Calculated properties

Crystal & System & Functional & Remark & E_seg vs. substitutional solute in bulk Ru (E_seg < 0: segregation favored) [eV] \\
\hline
Ti at the (11-24)[1-100] symmetric tilt grain boundary of hcp Ru & one Ru atom replaced by solute per 0.65 nm² of GB, 1.8 Å from the boundary plane & DFT (r2SCAN) & this method missed its lab check & -0.34 \\